| compound | system | theory | remark | result |
|---|---|---|---|---|
| amorphous Ga2O3 | O atom (neighbours Ga at 1.87 Å (which has 4 O), Ga at 1.88 Å (5 O), Ga at 1.99 Å (4 O); 2.6 Å from the defect) at an O vacancy holding one H (charge 0; as H on metal; the missing O was bonded to 3 Ga; nearest metals Ga at 1.5 Å, Ga at 1.7 Å, Ga at 2.7 Å, Ga at 2.8 Å and Ga at 3.4 Å) | r2SCAN | a learned potential made the glass; this form is never the stable one in HSE06 | l = 0 component of the spin population in the atom's PAW augmentation sphere 0.008 electrons; spin-up minus spin-down p occupancy of the atom's PAW sphere 0.038 electrons |
| cubic Y2O3 | F(O)–Ca(Y) complex, charge -1, spin 1/2, on the Y site with 6 O at a mean 2.28 Å, about C1 symmetry, nucleus: Y with 6 O at 2.24 to 2.38 Å, 3.82 Å from the atom with the most spin | HSE06 | - | spin-up minus spin-down electron count in the atom's Voronoi cell 0.137 electrons; local s-channel spin population (PAW-sphere projection) 0.006 electrons; site-projected net spin of p character (PAW sphere) 0.020 electrons; d-orbital spin population in the atom's PAW sphere 0.061 electrons; f-projected spin magnetization within the atom's PAW sphere 0.004 electrons |